formula & space group & case & theory & surface energy [J/m2] \\
\hline
zinc-blende ZnO(110) slab & - & film thickness 8.1 Å & r2SCAN & 1.16 \\
Li4NCl(11-20) slab & R-3m & film thickness 3.6 Å & revPBE & 0.37 \\